First-principles data

According to DFT-PBEsol, orthorhombic CdCu2Nd2 [Cmmm, orthorhombic] has an energy of formation of -0.24 eV/atom.